{"compound": "α-cristobalite SiO₂(101) with a single-silanol density of 4.9 × 10^14 cm⁻²", "system": "etch step (*O)2SiF2 + HCl(g) + H2O(g) → (*O)SiClF2 + *OH + H2O(g) (HCl breaking the Si-O back bond, with H2O as the proton's relay; once the site has reacted with 1 HF), 1.63 nm² cell", "method": "HSE06-D3(BJ)//r2SCAN+rVV10", "remark": "not checked against measurements; a better way to the gas may need less", "E_des(product) [eV]": 0.63}
{"compound": "Cl-passivated Si(001)-(2×1)", "system": "reaction GeH4(g) + Cl* → GeH3* + HCl(g) (exchange with a surface group; the two bonds swap partners) at a surface Si atom, 2.36 nm² cell", "method": "ωB97M-V//r2SCAN+rVV10 with a CCSD(T) cluster correction", "remark": "not checked against measurements; includes a rearrangement after desorption", "energy required to desorb the gaseous product [eV]": -0.13}
{"compound": "β-Si₃N₄ (0001) surface with NH₂ and NH densities of 6.0 and 6.0 nm⁻², respectively", "system": "reaction N-H* + Hf(NEt2)4 → N-Hf(NEt2)3* + HNEt2 (first ligand exchange), 1.50 nm² cell", "method": "RPBE//r2SCAN+rVV10", "remark": "not checked against measurements; includes a rearrangement after desorption", "energy required to desorb the gaseous product [eV]": -2.15}